r²SCAN+rVV10 gives ScBi31Ca16O64 (Cm, No. 8) a heat of formation of -1.95 eV atom⁻¹.
r2SCAN meta-GGA gives Au8Mn (I4/mmm, No. 139) a heat of formation of -0.10 eV atom⁻¹.
r²SCAN+rVV10 gives Ba2Zr6BCl17 (I4/m) a heat of formation of -2.32 eV atom⁻¹.
r²SCAN+rVV10 gives RbYMnTe3 (Cmcm) a heat of formation of -1.31 eV atom⁻¹.
r²SCAN+rVV10 predicts that AuZr2Sb4 (P-4m2, No. 115) (spin-restricted) has a heat of formation of -0.46 eV atom⁻¹.
HSE06+D3 gives CuPtSbS2 (Cmc21) a heat of formation of -0.47 eV atom⁻¹.
r2SCAN meta-GGA gives TaCuAg2Te4 (P-42m, No. 111) a heat of formation of -0.30 eV atom⁻¹.
r2SCAN meta-GGA gives ScAl3N4 (Cm) a heat of formation of -1.62 eV atom⁻¹.
r2SCAN meta-GGA predicts that SnCeOS2 (P4/nmm, No. 129) has a heat of formation of -1.97 eV atom⁻¹.
DFT-LDA gives NiBaGe (Pnma, No. 62) a heat of formation of -0.55 eV atom⁻¹.
r2SCAN meta-GGA predicts that SrIn (Cmcm) has a heat of formation of -0.56 eV atom⁻¹.
r2SCAN meta-GGA gives Ga4Cu4Ti3 (Immm, No. 71) a heat of formation of -0.33 eV atom⁻¹.
r²SCAN+rVV10 gives MoAs2O6 (Fmm2) a heat of formation of -1.64 eV atom⁻¹.
r2SCAN meta-GGA predicts that SnAlAgS4 (P4_322, No. 95) has a heat of formation of -0.72 eV atom⁻¹.
r2SCAN meta-GGA predicts that BiAuSr2 (Fm-3m, No. 225) has a heat of formation of -0.98 eV atom⁻¹.
r2SCAN meta-GGA predicts that Ir2La2Si (C2/c, No. 15) has a heat of formation of -0.92 eV atom⁻¹.
r²SCAN+rVV10 predicts that NdTlTe2 (R-3m, No. 166) has a heat of formation of -1.26 eV atom⁻¹.
r2SCAN meta-GGA predicts that Ni27CrSi26 (Pm-3m, No. 221) (spin-restricted) has a heat of formation of -0.25 eV atom⁻¹.
r2SCAN meta-GGA predicts that CsNbN2 (Fd-3m) has a heat of formation of -1.00 eV atom⁻¹.
HSE06 hybrid DFT gives KGaTe2 (I-42d) a heat of formation of -0.79 eV atom⁻¹.
r2SCAN meta-GGA gives In5Pu (Cmmm, No. 65) a heat of formation of -0.25 eV atom⁻¹.
r²SCANh gives ScTlS2 (P6_3/mmc, No. 194) a heat of formation of -1.63 eV atom⁻¹.
r2SCAN meta-GGA gives NaSbO2 (sodium metaantimonite) (Pbca, No. 61) a heat of formation of -1.62 eV atom⁻¹.
r²SCAN+rVV10 predicts that CsLaCdTe3 (Cmcm) has a heat of formation of -1.37 eV atom⁻¹.